Sr2Ag3AuIn4 (space group P-4m2) was studied in r2SCAN meta-GGA, where its volume-specific absorption cross-section σ_abs/V of a small sphere in H₂O (400–700 nm) equals 32 μm²/μm³ and its volume-specific absorption cross-section σ_abs/V of a small sphere in H₂O (700–1350 nm) equals 4.0 μm²/μm³.

Ti6C3O2N (space group C2/m) was studied in r2SCAN meta-GGA, where its volume-specific absorption cross-section σ_abs/V of a small sphere in H₂O (400–700 nm) equals 26 μm²/μm³ and its volume-specific absorption cross-section σ_abs/V of a small sphere in H₂O (700–1350 nm) equals 5.9 μm²/μm³.

Within r2SCAN meta-GGA, Sc2CuZn2 (space group C2/m) is found to have a volume-specific absorption cross-section σ_abs/V of a small sphere in H₂O (400–700 nm) of 25 μm²/μm³ and a volume-specific absorption cross-section σ_abs/V of a small sphere in H₂O (700–1350 nm) of 5.4 μm²/μm³.

CrPt2Zn (space group I4/mmm) was studied in r2SCAN meta-GGA, where its volume-specific absorption cross-section σ_abs/V of a small sphere in H₂O (400–700 nm) equals 11 μm²/μm³ and its volume-specific absorption cross-section σ_abs/V of a small sphere in H₂O (700–1350 nm) equals 2.7 μm²/μm³.

Within r2SCAN meta-GGA, half-Heusler DyAuPb is found to have a volume-specific absorption cross-section σ_abs/V of a small sphere in H₂O (400–700 nm) of 12 μm²/μm³ and a volume-specific absorption cross-section σ_abs/V of a small sphere in H₂O (700–1350 nm) of 2.1 μm²/μm³.

Ni2CuZn (space group Cm) was studied in r2SCAN meta-GGA, where its volume-specific absorption cross-section σ_abs/V of a small sphere in H₂O (400–700 nm) equals 19 μm²/μm³ and its volume-specific absorption cross-section σ_abs/V of a small sphere in H₂O (700–1350 nm) equals 5.0 μm²/μm³.

Within r2SCAN meta-GGA, C14 Laves phase ThMn2 (space group P63/mmc) is found to have a volume-specific absorption cross-section σ_abs/V of a small sphere in H₂O (400–700 nm) of 14 μm²/μm³ and a volume-specific absorption cross-section σ_abs/V of a small sphere in H₂O (700–1350 nm) of 3.5 μm²/μm³.

Within r2SCAN meta-GGA, Sr3Al4Ge2 (space group P-62m) is found to have a volume-specific absorption cross-section σ_abs/V of a small sphere in H₂O (400–700 nm) of 15 μm²/μm³ and a volume-specific absorption cross-section σ_abs/V of a small sphere in H₂O (700–1350 nm) of 4.6 μm²/μm³.

Rh2Ir3Pt2 (space group Cmmm) was studied in r2SCAN meta-GGA, where its volume-specific absorption cross-section σ_abs/V of a small sphere in H₂O (400–700 nm) equals 7.0 μm²/μm³ and its volume-specific absorption cross-section σ_abs/V of a small sphere in H₂O (700–1350 nm) equals 1.6 μm²/μm³.

YIr2CuB (space group P4/mmm) was studied in r2SCAN meta-GGA, where its volume-specific absorption cross-section σ_abs/V of a small sphere in H₂O (400–700 nm) equals 11 μm²/μm³ and its volume-specific absorption cross-section σ_abs/V of a small sphere in H₂O (700–1350 nm) equals 4.5 μm²/μm³.

Ti5NbRu6 (space group Immm) was studied in r2SCAN meta-GGA, where its volume-specific absorption cross-section σ_abs/V of a small sphere in H₂O (400–700 nm) equals 6.3 μm²/μm³ and its volume-specific absorption cross-section σ_abs/V of a small sphere in H₂O (700–1350 nm) equals 3.4 μm²/μm³.

Within r2SCAN meta-GGA, BaRh2InGa (space group P4/nmm) is found to have a volume-specific absorption cross-section σ_abs/V of a small sphere in H₂O (400–700 nm) of 21 μm²/μm³ and a volume-specific absorption cross-section σ_abs/V of a small sphere in H₂O (700–1350 nm) of 4.9 μm²/μm³.

Within r2SCAN meta-GGA, MgRhZn4 (space group F-43m) is found to have a volume-specific absorption cross-section σ_abs/V of a small sphere in H₂O (400–700 nm) of 11 μm²/μm³ and a volume-specific absorption cross-section σ_abs/V of a small sphere in H₂O (700–1350 nm) of 7.7 μm²/μm³.

Within r2SCAN meta-GGA, C15b HfNi5 is found to have a volume-specific absorption cross-section σ_abs/V of a small sphere in H₂O (400–700 nm) of 17 μm²/μm³ and a volume-specific absorption cross-section σ_abs/V of a small sphere in H₂O (700–1350 nm) of 3.4 μm²/μm³.

CaAu8In2 (space group C2/m) was studied in r2SCAN meta-GGA, where its volume-specific absorption cross-section σ_abs/V of a small sphere in H₂O (400–700 nm) equals 18 μm²/μm³ and its volume-specific absorption cross-section σ_abs/V of a small sphere in H₂O (700–1350 nm) equals 2.5 μm²/μm³.

Within r2SCAN meta-GGA, YMgZn4 (space group F-43m) is found to have a volume-specific absorption cross-section σ_abs/V of a small sphere in H₂O (400–700 nm) of 12 μm²/μm³ and a volume-specific absorption cross-section σ_abs/V of a small sphere in H₂O (700–1350 nm) of 2.8 μm²/μm³.